DFT results

With r²SCAN, we obtain for a Zn atom (neighbours O at 1.85, 1.92, 2.02 and 2.19 Å; nearest metal Zn at 2.76 Å; 2.3 Å from the defect) at an O vacancy (charge +2; the missing O was bonded to 2 In and 2 Zn; nearest metals In at 2.0 Å, Zn at 2.2 Å, Zn at 2.3 Å, Ga at 3.4 Å and Ga at 3.8 Å) in amorphous InGaZnO4 of low density (5.24 g/cm³) (remark: not checked against measurements; a learned potential made the glass; includes a lasting rearrangement of the glass; without the cell's charged background, about 0.2 eV higher per unit of positive charge; with the core hole its sign may differ) an initial-state zinc 1s core-electron binding energy minus its mean value in the film without defects of 0.91 eV and a defect-induced initial-state shift in the Zn 1s binding energy of the same atom of 0.76 eV.
With r²SCAN, we obtain for a Zn atom (bonded to 5 O; 3.58 Å from the defect) at interstitial H (charge -1; as a hydroxyl; nearest metals Zn at 2.5 Å, In at 2.6 Å, In at 2.6 Å, Zn at 2.9 Å and Ga at 3.0 Å) in a-InGaZnO (In:Ga:Zn = 2:2:1) (remark: not checked against measurements; a learned potential made the glass; metals trap two of the electrons, and in HSE06 such forms are almost never as stable as charge +1; includes a lasting rearrangement of the glass; without the cell's charged background, about 0.2 eV higher per unit of positive charge; with the core hole its sign may differ) an initial-state zinc 1s core-electron binding energy minus its mean value in the film without defects of -0.37 eV and a defect-induced initial-state shift in the Zn 1s binding energy of the same atom of 0.04 eV.
Calculations on a Zn atom (bonded to 5 O; to 4 O without the defect; 3.16 Å from the defect) at interstitial H (charge +1; as a hydroxyl; nearest metals Zn at 2.3 Å, Zn at 2.4 Å, Ga at 2.5 Å, Zn at 2.5 Å and Zn at 2.6 Å) in amorphous Ga-Zn oxide (Ga:Zn = 1:2) with r²SCAN (remark: not checked against measurements; a learned potential made the glass; without the cell's charged background, about 0.2 eV higher per unit of positive charge; with the core hole its sign may differ) yield an initial-state zinc 1s core-electron binding energy minus its mean value in the film without defects of 0.13 eV and a defect-induced initial-state shift in the Zn 1s binding energy of the same atom of -0.17 eV.
Calculations on a Zn atom (bonded to 4 O; 2.72 Å from the defect) at an O vacancy (charge +2; the missing O was bonded to 1 Ga and 3 Zn; nearest metals Zn at 2.2 Å, Ga at 2.5 Å, Zn at 2.6 Å, Zn at 2.7 Å and Zn at 3.4 Å) in a-InGaZnO (In:Ga:Zn = 1:3:6) with r²SCAN (remark: not checked against measurements; a learned potential made the glass; without the cell's charged background, about 0.2 eV higher per unit of positive charge; with the core hole its sign may differ) yield an initial-state zinc 1s core-electron binding energy minus its mean value in the film without defects of 0.02 eV and a defect-induced initial-state shift in the Zn 1s binding energy of the same atom of 0.28 eV.
Calculations on a Zn atom (bonded to 5 O; 3.01 Å from the defect) at an O vacancy (charge 0; the missing O was bonded to 2 Ga and 1 Zn; nearest metals Ga at 1.4 Å, Ga at 1.7 Å, Zn at 2.0 Å, Zn at 3.0 Å and In at 3.2 Å) in a-InGaZnO (In:Ga:Zn = 2:1:2) with r²SCAN (remark: not checked against measurements; a learned potential made the glass; with the core hole its sign may differ) yield an initial-state zinc 1s core-electron binding energy minus its mean value in the film without defects of 0.18 eV and a defect-induced initial-state shift in the Zn 1s binding energy of the same atom of -0.13 eV.
With r²SCAN, we obtain for a Zn atom (bonded to 4 O; 3.85 Å from the defect) at an O vacancy (charge +2; the missing O was bonded to 1 In, 1 Ga and 2 Zn; nearest metals Zn at 2.1 Å, Zn at 2.1 Å, In at 2.4 Å, Ga at 2.6 Å and In at 3.0 Å) in amorphous In-Ga-Zn oxide (In:Ga:Zn = 2:1:3) (remark: not checked against measurements; a learned potential made the glass; without the cell's charged background, about 0.2 eV higher per unit of positive charge; with the core hole its sign may differ) an initial-state zinc 1s core-electron binding energy minus its mean value in the film without defects of 0.26 eV and a defect-induced initial-state shift in the Zn 1s binding energy of the same atom of -0.01 eV.
Calculations on a Zn atom (bonded to 3 O; to 4 O without the defect; 1.68 Å from the defect) at an O vacancy (charge 0; the missing O was bonded to 1 In and 3 Zn; nearest metals Zn at 1.7 Å, In at 1.9 Å, Zn at 1.9 Å, Zn at 2.2 Å and Zn at 3.0 Å) in In-Zn-O in the amorphous phase (In:Zn at. ratio 1:3) with r²SCAN (remark: not checked against measurements; a learned potential made the glass; it may ionize in a larger cell; with the core hole its sign may differ) yield an initial-state zinc 1s core-electron binding energy minus its mean value in the film without defects of 0.61 eV and a defect-induced initial-state shift in the Zn 1s binding energy of the same atom of 0.70 eV.
Calculations on a Zn atom (bonded to 4 O and 1 H; to 4 O without the defect; 2.04 Å from the defect) at an O vacancy holding one H (charge -1; as H on metal; the missing O was bonded to 1 In and 3 Zn; nearest metals Ga at 1.5 Å, In at 1.8 Å, Zn at 2.5 Å, Zn at 2.6 Å and Zn at 3.3 Å) in a-InGaZnO (In:Ga:Zn = 1:1:4) with r²SCAN (remark: not checked against measurements; a learned potential made the glass; metals trap two of the electrons, and in HSE06 such forms are almost never as stable as charge +1; without the cell's charged background, about 0.2 eV higher per unit of positive charge; with the core hole its sign may differ) yield an initial-state zinc 1s core-electron binding energy minus its mean value in the film without defects of -0.17 eV and a defect-induced initial-state shift in the Zn 1s binding energy of the same atom of 0.35 eV.
With r²SCAN, we obtain for a Zn atom (bonded to 5 O; to 4 O without the defect; 3.91 Å from the defect) at an O vacancy (charge 0; the missing O was bonded to 2 In and 1 Zn; nearest metals In at 1.7 Å, Zn at 1.7 Å, In at 1.8 Å, Zn at 3.4 Å and Zn at 3.5 Å) in In-Zn-O in the amorphous phase (In:Zn at. ratio 1:1) (remark: not checked against measurements; a learned potential made the glass; with the core hole its sign may differ) an initial-state zinc 1s core-electron binding energy minus its mean value in the film without defects of -0.06 eV and a defect-induced initial-state shift in the Zn 1s binding energy of the same atom of -0.23 eV.
With r²SCAN, we obtain for a Zn atom (bonded to 4 O; 2.90 Å from the defect) at an O vacancy (charge +2; the missing O was bonded to 3 In; nearest metals In at 2.3 Å, In at 2.6 Å, In at 2.6 Å, Zn at 2.9 Å and In at 2.9 Å) in amorphous In-Ga-Zn oxide (In:Ga:Zn = 5:1:3) (remark: not checked against measurements; a learned potential made the glass; without the cell's charged background, about 0.2 eV higher per unit of positive charge; with the core hole its sign may differ) an initial-state zinc 1s core-electron binding energy minus its mean value in the film without defects of 0.42 eV and a defect-induced initial-state shift in the Zn 1s binding energy of the same atom of 0.36 eV.
With r²SCAN, we obtain for a Zn atom (neighbours O at 1.92, 2.04 and 2.05 Å; H at 1.61 Å; nearest metal Ga at 3.00 Å; 1.61 Å from the defect) at interstitial H (charge -1; as H on metal; nearest metals Zn at 1.6 Å, In at 2.2 Å, Ga at 2.2 Å, Ga at 3.3 Å and Zn at 3.6 Å) in amorphous In-Ga-Zn oxide (In:Ga:Zn = 1:2:1) (remark: not checked against measurements; a learned potential made the glass; usually not the lowest form at this charge; includes a lasting rearrangement of the glass; without the cell's charged background, about 0.2 eV higher per unit of positive charge; with the core hole its sign may differ) an initial-state zinc 1s core-electron binding energy minus its mean value in the film without defects of 0.28 eV and a defect-induced initial-state shift in the Zn 1s binding energy of the same atom of 0.58 eV.
Calculations on a Zn atom (bonded to 4 O; 2.27 Å from the defect) at interstitial H (charge -1; as a hydroxyl; nearest metals Zn at 2.3 Å, Ga at 2.3 Å, Ga at 2.5 Å, Ga at 3.2 Å and Zn at 3.3 Å) in amorphous Ga-Zn oxide (Ga:Zn = 1:1) with r²SCAN (remark: not checked against measurements; a learned potential made the glass; it may ionize in a larger cell; metals trap two of the electrons, and in HSE06 such forms are almost never as stable as charge +1; includes a lasting rearrangement of the glass; without the cell's charged background, about 0.2 eV higher per unit of positive charge; with the core hole its sign may differ) yield an initial-state zinc 1s core-electron binding energy minus its mean value in the film without defects of -0.01 eV and a defect-induced initial-state shift in the Zn 1s binding energy of the same atom of 0.73 eV.
With r²SCAN, we obtain for a Zn atom (bonded to 4 O; 3.46 Å from the defect) at an O vacancy holding one H (charge +1; as H on metal; the missing O was bonded to 2 Ga and 1 Zn; nearest metals Ga at 1.9 Å, Ga at 2.0 Å, Ga at 3.2 Å, Ga at 3.3 Å and Zn at 3.5 Å) in amorphous Ga-Zn oxide (Ga:Zn = 5:1) (remark: not checked against measurements; a learned potential made the glass; without the cell's charged background, about 0.2 eV higher per unit of positive charge; with the core hole its sign may differ) an initial-state zinc 1s core-electron binding energy minus its mean value in the film without defects of 0.42 eV and a defect-induced initial-state shift in the Zn 1s binding energy of the same atom of -0.14 eV.
With r²SCAN, we obtain for a Zn atom (bonded to 4 O; 3.08 Å from the defect) at an O vacancy holding two H (charge 0; as two H on metals; the missing O was bonded to 3 In; nearest metals In at 2.0 Å, In at 2.2 Å, In at 2.3 Å, Ga at 3.0 Å and Zn at 3.1 Å) in a-InGaZnO (In:Ga:Zn = 4:2:3) (remark: not checked against measurements; a learned potential made the glass; with the core hole its sign may differ) an initial-state zinc 1s core-electron binding energy minus its mean value in the film without defects of -0.05 eV and a defect-induced initial-state shift in the Zn 1s binding energy of the same atom of 0.14 eV.
Calculations on a Zn atom (bonded to 4 O; 3.03 Å from the defect) at interstitial H (charge -1; as a hydroxyl; nearest metals Zn at 2.4 Å, Zn at 2.4 Å, Zn at 2.5 Å, Ga at 2.8 Å and In at 3.0 Å) in amorphous In-Ga-Zn oxide (In:Ga:Zn = 1:1:2) with r²SCAN (remark: not checked against measurements; a learned potential made the glass; it may ionize in a larger cell; metals trap two of the electrons, and in HSE06 such forms are almost never as stable as charge +1; without the cell's charged background, about 0.2 eV higher per unit of positive charge; with the core hole its sign may differ) yield an initial-state zinc 1s core-electron binding energy minus its mean value in the film without defects of -0.44 eV and a defect-induced initial-state shift in the Zn 1s binding energy of the same atom of 0.10 eV.
With r²SCAN, we obtain for a Zn atom (bonded to 4 O; 3.07 Å from the defect) at interstitial H (charge +1; as a hydroxyl; nearest metals Zn at 2.5 Å, Zn at 2.5 Å, In at 2.7 Å, In at 2.9 Å and Zn at 3.1 Å) in amorphous In-Zn oxide (In:Zn = 1:2) (remark: not checked against measurements; a learned potential made the glass; includes a lasting rearrangement of the glass; without the cell's charged background, about 0.2 eV higher per unit of positive charge; with the core hole its sign may differ) an initial-state zinc 1s core-electron binding energy minus its mean value in the film without defects of 0.38 eV and a defect-induced initial-state shift in the Zn 1s binding energy of the same atom of 0.20 eV.
With r²SCAN, we obtain for a Zn atom (bonded to 4 O; 3.42 Å from the defect) at interstitial H (charge -1; as H on metal; nearest metals Zn at 1.8 Å, In at 1.9 Å, Ga at 2.7 Å, In at 3.2 Å and Ga at 3.2 Å) in a-InGaZnO (In:Ga:Zn = 1:3:2) (remark: not checked against measurements; a learned potential made the glass; usually not the lowest form at this charge; without the cell's charged background, about 0.2 eV higher per unit of positive charge; with the core hole its sign may differ) an initial-state zinc 1s core-electron binding energy minus its mean value in the film without defects of -0.20 eV and a defect-induced initial-state shift in the Zn 1s binding energy of the same atom of -0.01 eV.
Calculations on a Zn atom (bonded to 4 O; 3.24 Å from the defect) at interstitial H (charge +1; as a hydroxyl; nearest metals Zn at 2.3 Å, Zn at 2.4 Å, Zn at 2.5 Å, Zn at 2.7 Å and Zn at 3.0 Å) in amorphous Ga-Zn oxide (Ga:Zn = 1:5) with r²SCAN (remark: not checked against measurements; a learned potential made the glass; without the cell's charged background, about 0.2 eV higher per unit of positive charge; with the core hole its sign may differ) yield an initial-state zinc 1s core-electron binding energy minus its mean value in the film without defects of 0.29 eV and a defect-induced initial-state shift in the Zn 1s binding energy of the same atom of 0.07 eV.